{"compound": "non-crystalline HfO₂ with 6.7 surface OH groups per square nanometer", "system": "reaction O-H* + HfCl4 → O-HfCl3* + HCl at a full inhibitor layer of FC6H4NH2 (bound by FC6H4NH2 + OH* → C6H5NF* + H2O; 3.3 per nm²), 1.19 nm² cell, gas at 10 Pa", "method": "transition-state theory on r2SCAN+rVV10", "remark": "not checked against measurements; from a constrained structure, not a true saddle; one patch of a glass that a learned potential made; the top may be a constrained point on the way into the layer; with estimated vibrations", "log₁₀ of the net reaction rate per surface site (s⁻¹) at 150 °C, side reactions ignored": 2.9, "log₁₀ of the net reaction rate per surface site (s⁻¹) at 250 °C, side reactions ignored": 2.2, "log₁₀ of the net reaction rate per surface site (s⁻¹) at 350 °C, side reactions ignored": 1.8}
{"compound": "W(110) (clean surface)", "system": "reaction AlCl3 → AlCl3* (between the inhibitors) at a full inhibitor layer of butanethiol (bound by BuSH → C4H9S* + ½ H2; 6.1 per nm²), less one molecule per cell,, 1.48 nm² cell, gas at 10 Pa", "method": "transition-state theory on optB88-vdW//r2SCAN+rVV10", "remark": "not checked against measurements; from a constrained structure, not a true saddle; the inhibitors move aside, over an unknown barrier; the reference layer relaxed to a lower form; the top may be a constrained point on the way into the layer; with estimated vibrations", "log₁₀ of the net reaction rate per surface site (s⁻¹) at 150 °C, side reactions ignored": -4.4, "log₁₀ of the net reaction rate per surface site (s⁻¹) at 250 °C, side reactions ignored": -3.6, "log₁₀ of the net reaction rate per surface site (s⁻¹) at 350 °C, side reactions ignored": -3.0}
{"compound": "bare TiN(100) surface", "system": "reaction C4H4N* + H2 → pyrrole + H* at a full inhibitor layer of pyrrole (bound by pyrrole → C4H4N* + ½ H2; 3.9 per nm²), 1.78 nm² cell, gas at 10 Pa", "method": "transition-state theory on rev-vdW-DF2//r2SCAN+rVV10", "remark": "r2SCAN+rVV10 missed its lab check on layers' densities and losses; a lower path may exist", "common logarithm of the rate coefficient for the reverse process (per second) at 250 °C": 8.5, "log10 of the reactive uptake coefficient at 250 °C": -11.1}
{"compound": "Cu(111) (clean surface)", "system": "reaction [C5H7O2]* + HfCp(OMe)3 → OMe* + [C5H7O2]Hf(C5H5)(OMe)2* (HfCp(OMe)3 = (cyclopentadienyl)trimethoxohafnium) at a full inhibitor layer of acetylacetone (enol) (bound by Hacac → C5H7O2* + ½ H2; 2.7 per nm²), 1.48 nm² cell, gas at 10 Pa", "method": "transition-state theory on rev-vdW-DF2//r2SCAN+rVV10", "remark": "not checked against measurements; a higher saddle may lie on the way; an unconfirmed saddle; with estimated vibrations", "Arrhenius activation energy referenced to the adsorbed state at 250 °C [eV]": 0.89, "log10[k(250 °C)/s⁻¹] for the adsorbed precursor state reacting": 1.9, "log10 of the forward rate per site in s⁻¹ at 250 °C, ignoring the reverse reaction": -9.0}
{"compound": "Ru(0001) (clean surface)", "system": "tetrakis(dimethylamido)hafnium adsorbed on a full inhibitor layer of benzenethiol (bound by PhSH → C6H5S* + ½ H2; 1.9 per nm²), less one molecule per cell,, 1.57 nm² cell", "method": "rev-vdW-DF2//r2SCAN+rVV10", "remark": "not checked against measurements; the inhibitors move aside, over an unknown barrier", "molecular ΔE_ads (negative for binding) [eV]": -2.14}
{"compound": "non-crystalline SiO₂ with 4.1 surface OH groups per square nanometer", "system": "reaction O-H* + HfCp(NMe2)3 → O-Hf(C5H5)(NMe2)2* + HNMe2 (HfCp(NMe2)3 = (cyclopentadienyl)tris(dimethylamido)hafnium) at a full inhibitor layer of (dimethylamino)dimethyl(octyl)silane (bound by SiMe2(nOct)(NMe2) + H* → SiC10H23* + C2H7N; 2.8 per nm²), 1.45 nm² cell, gas at 10 Pa", "method": "transition-state theory on optB88-vdW//r2SCAN+rVV10", "remark": "not checked against measurements; from a constrained structure, not a true saddle; one patch of a glass that a learned potential made; the final products' energy is unknown; the slab has a lower form; with estimated vibrations", "log₁₀ of the net reaction rate per surface site (s⁻¹) at 150 °C, side reactions ignored": -50.1, "log₁₀ of the net reaction rate per surface site (s⁻¹) at 250 °C, side reactions ignored": -40.7, "log₁₀ of the net reaction rate per surface site (s⁻¹) at 350 °C, side reactions ignored": -35.0}
{"compound": "β-Si₃N₄(0001) with a mixed termination of Si-H at 6.0 nm⁻² and NH at 6.0 nm⁻²", "system": "tricarbonyl(trimethylenemethane)ruthenium adsorbed, 1.50 nm² cell", "method": "transition-state theory on optB88-vdW//r2SCAN+rVV10", "remark": "not checked against measurements", "Arrhenius desorption activation energy of the intact molecule at 250 °C [eV]": 0.54, "decadic logarithm of the molecular desorption rate constant in s⁻¹ at 150 °C": 10.5, "decadic logarithm of the molecular desorption rate constant in s⁻¹ at 250 °C": 11.8, "decadic logarithm of the molecular desorption rate constant in s⁻¹ at 350 °C": 12.6, "decadic logarithm of the molecular desorption rate constant in s⁻¹ at 450 °C": 13.2}